## Mg2SnZn2Te5 [Imm2, No. 44]
HSE06 results
calculated E_g: 1.5 eV

## WTiC [P-3m1, No. 164], in the WMoC lattice
HSE06 results
calculated E_g: 0.0 eV

## Sr4MgZnAl2In4 [P1]
HISS results
calculated E_g: 0.0 eV

## Hg3SSe2 [P3m1, No. 156], under an applied pressure of 2 GPa
LDA results
calculated E_g: 0.0 eV

## Li4CaN2 [R-3m, No. 166]
LDA results
calculated E_g: 0.0 eV

## ordered Hf0.75Ti0.25O2 [Immm, No. 71]
TM results
calculated E_g: 2.7 eV

## Ru5Cu [P-6m2, No. 187]
WC results
calculated E_g: 0.0 eV

## bismuth oxysulfide [Fmmm, No. 69]
PBEsol results
remark: doubtful: it relaxed to a cell whose proportions differ from the given one's by over 8%
calculated E_g: 0.8 eV

## Ta2Ir [I4/mmm]
HSE06 results
calculated E_g: 0.0 eV

## TiFeCoGa [F-43m]
HSE06 results
calculated E_g: 1.0 eV

## Rb2AgNbO4 [I-4, No. 82]
r2SCAN results
calculated E_g: 2.6 eV

## ZrVW2 [P4/mmm, No. 123], in the NbVW2 lattice
LDA results
calculated E_g: 0.0 eV

## Li5PS [P4/mmm, No. 123], [001] axis strained uniaxially by -0.8%
PBEsol results
calculated E_g: 1.4 eV

## Cd4Zn2Se2Te3S [P1, No. 1]
HSE06 results
calculated E_g: 1.6 eV

## RbSbO2 [C2/c]
HSE06 results
calculated E_g: 3.2 eV

## Heusler MnCo2Si [Fm-3m], +3% biaxial strain in the (110) plane
r2SCAN results
calculated E_g: 0.0 eV
experiment: unstrained MnCo2Si (full-Heusler, Fm-3m): band gap 0 eV (metallic, no gap)